[r2SCAN] orthorhombic CaAg2Ga in #62: spectral extent of optical hyperbolicity = 0.00 eV, ⟨ε_2^inter⟩ (800–2500 nm) = 42
[r2SCAN] orthorhombic LaCu5Zn7 in #44: spectral extent of optical hyperbolicity = 0.00 eV, ⟨ε_2^inter⟩ (800–2500 nm) = 55
[r2SCAN] tetragonal Mg3Ag4Al in #139: spectral extent of optical hyperbolicity = 0.00 eV, ⟨ε_2^inter⟩ (800–2500 nm) = 23
[r2SCAN] hexagonal Y2MnRu3 in #194: spectral extent of optical hyperbolicity = 0.00 eV, ⟨ε_2^inter⟩ (800–2500 nm) = 55
[r2SCAN] orthorhombic Y6Ag5Ga in #65: spectral extent of optical hyperbolicity = 0.00 eV, ⟨ε_2^inter⟩ (800–2500 nm) = 31
[r2SCAN] hexagonal BaPt3AuGa in #187: spectral extent of optical hyperbolicity = 0.00 eV, ⟨ε_2^inter⟩ (800–2500 nm) = 30
[r2SCAN] orthorhombic V4W3Rh in #47: spectral extent of optical hyperbolicity = 0.00 eV, ⟨ε_2^inter⟩ (800–2500 nm) = 63
[r2SCAN] orthorhombic Ba3InAlSn2 in #44: spectral extent of optical hyperbolicity = 0.19 eV, ⟨ε_2^inter⟩ (800–2500 nm) = 9.9
[r2SCAN] orthorhombic CaAgAu in #62: spectral extent of optical hyperbolicity = 0.00 eV, ⟨ε_2^inter⟩ (800–2500 nm) = 31
[r2SCAN] tetragonal RhZn4 in #87: spectral extent of optical hyperbolicity = 0.00 eV, ⟨ε_2^inter⟩ (800–2500 nm) = 28
[r2SCAN+rVV10] rhombohedral Au2Sb3 in #166: spectral extent of optical hyperbolicity = 0.00 eV, ⟨ε_2^inter⟩ (800–2500 nm) = 67
[r2SCAN] tetragonal Sc5Ag4Au in #123: spectral extent of optical hyperbolicity = 0.00 eV, ⟨ε_2^inter⟩ (800–2500 nm) = 16
[r2SCAN] tetragonal FeRhAl2 in #139: spectral extent of optical hyperbolicity = 0.00 eV, ⟨ε_2^inter⟩ (800–2500 nm) = 28
[r2SCAN] tetragonal ordered Hf1.5Zr0.5Pd in #99: spectral extent of optical hyperbolicity = 0.00 eV, ⟨ε_2^inter⟩ (800–2500 nm) = 30
[r2SCAN] hexagonal CaMg2Ga6 in #191: spectral extent of optical hyperbolicity = 0.00 eV, ⟨ε_2^inter⟩ (800–2500 nm) = 27
[r2SCAN] SrPd3Tl2 in P6/mmm: spectral extent of optical hyperbolicity = 0.00 eV, ⟨ε_2^inter⟩ (800–2500 nm) = 26